Computed values

Task: estimate the r2SCAN result for TiNi2 (Cmcm) (+2% uniaxial strain parallel to [010]).
Answer: calculated band gap Eg 0.00 eV